First-principles data

Ge replacing Cu at the (112)[1$\bar{1}$0] STGB in θ-CuAl$_2$, substituting on the most open Cu site, one solute atom per 0.83 nm² by DFT (r2SCAN) (remark: not checked against measurements) → segregation energy from a substitutional site in bulk CuAl2 (negative if bound) 0.02 eV